Simulation summary

## orthorhombic NiPtSn8 in #21
DFT-PBEsol results
near-Fermi-level density of states (DOS, window half-width ≈ 0.2 eV): 0.367 states/eV per atom

## SrCaAu2In8 in Pmm2
DFT-r2SCAN results
density: 7.748 g/cm3
avg. NN distance rNN: 2.941 Å
lattice parameter a: 4.645 Å
b-axis lattice constant: 7.982 Å
c lattice constant: 8.325 Å
mean distance d_avg of the 9 nearest atoms from the Au site: 3.055 Å

## trigonal WVSSe3 in #156
r2SCAN+rVV10 results
near-Fermi-level density of states (DOS, window half-width ≈ 0.2 eV): 0.521 states/eV per atom

## rhombohedral HfPd4In3 in #166
DFT-PBEsol results
E_f: -0.60 eV per atom

## stannite-type Cu2HgSnTe4, uniaxial strain ε = -1.2% along [001]
DFT-r2SCAN results
energy difference ΔE with respect to the unstrained lattice: 0.479 meV/atom
σ (uniaxial, tension positive): -0.439 GPa

## monoclinic FrAg2CuSe2 in #12
GAM results
me*: 0.37 m_e

## monoclinic Pb2HgZnSe4 in #6
B1WC results
computed bandgap energy: 1.70 eV

## monoclinic Ge6Se5Te in #12, P = 4 GPa
BLYP results
computed minimum direct energy gap: 0.362 eV